rev-vdW-DF2 run on clean Si(001)-2×1, band of the torsion of SiH2 bonded to Si (mixed with the rock of SiH2 bonded to Ge and Si; Ge-Si stretch of SiH2 bonded to Ge and Si; the higher in wavenumber of 2 such; one mode per cell) at the reacting site after the step Si2H6(g) → Si2H5* + H* (at the two atoms of one dimer (bare Si and bare Ge)), 2.4 nm² cell (remark: the product may have lower forms) finished: harmonic wavenumber = 339 cm-1
RPBE at r2SCAN's lattice run on 4H-carborundum, boron-for-silicon substitution (B_Si), 4H polytype, charge -1, C3v symmetry, local vibrational mode: the 3rd highest of 3, mostly of atoms other than the defect's B, in a phonon gap (remark: its lab check passed, but had no case like this) finished: harmonic wavenumber = 683 cm-1
PBEsol run on amorphous SiO2 with 4.1 OH per nm², band of the torsion of OH bonded to Si (one mode per cell) at the reacting site before the step O-H* + O-Hf(C5H5)(NMe2)2* → (O)2Hf(C5H5)(NMe2)* + HNMe2 (earlier: HfCp(NMe2)3 binds at O-H and loses NMe2 as HNMe2), 1.5 nm² cell (remark: such values missed their lab check in r2SCAN+rVV10; one small patch, and a learned potential made the glass) finished: harmonic wavenumber = 921 cm-1
PBEsol run on hydroxylated (-111)-oriented monoclinic HfO2 surface with 2.3 × 10¹⁴ terminal and 2.3 × 10¹⁴ bridging OH per cm², band of the bend of CH bonded to two C (mixed with the C-C stretch of CH bonded to two C; the 5th highest in wavenumber of 9 such; one mode per cell) at the reacting site after the step OH* + aniline → NHPh* + H2O, 1.3 nm² cell (remark: such values missed their lab check in r2SCAN+rVV10; the product may have lower forms) finished: harmonic wavenumber = 1056 cm-1
r2SCAN+rVV10 run on β-Si3N4(0001) (NH2: 6.0 nm⁻², NH: 6.0 nm⁻²), loss peak (mostly the scissor of NH2 bonded to two Si) in the infrared difference spectrum (after less before, reacting groups only, field normal to the surface, 20 cm-1 line width) of the step N-MoCl4* + NH3 → N-MoCl3(NH2)* + HCl (earlier: MoCl5 binds at N-H and loses Cl as HCl; one surface proton had also moved), 1.5 nm² cell (remark: such values missed their lab check in r2SCAN+rVV10; the product may have lower forms) finished: harmonic wavenumber = 1580 cm-1
r²SCAN run on germanium, nitrogen–phosphorus defect pair (N_Ge–P_Ge), at the measured lattice, charge 0, C3v symmetry, local vibrational mode: the 3rd highest of 3 finished: harmonic wavenumber = 300 cm-1, harmonic wavenumber (64-site cell, one k-point) = 303 cm-1